formula	case	functional	remark	initial-state average ICOHP of the back bonds to Ga left unbroken, for surface As that gains 1 added H neighbours [eV]	mean ICOHP of remaining arsenic–gallium back bonds after the modification at surface As attached to 1 added H [eV]
pristine GaAs(110) after adsorption of 0.7 HF/nm²	A = 1.35 nm² per surface cell	r²SCAN+rVV10	from a provisional projection	-5.25	-4.79